Calculations on MoOCl₄ on CH₃-passivated amorphous SiO₂ with 4.1 Si-bound CH₃ groups per square nanometre (coverage 0.69 per nm², intact) with CCSD(T)-corrected RPA+rSE//r²SCAN+rVV10 (remark: not checked against measurements; one small patch, and a learned potential made the glass) yield an adsorption energy (negative if bound) of -0.54 eV.